Simulation summary

Q: What does PBEsol+DMFT give for a (110) slab of monoclinic CoFeSb4 (P2/m, monoclinic) (8.4 Å film)?
A: The largest local d moment surviving at long times in the paramagnet is 0.924 μB, the largest instantaneous d-shell magnetic moment is 1.904 μB and the ratio of the quasiparticle effective mass to the band mass is 1.639.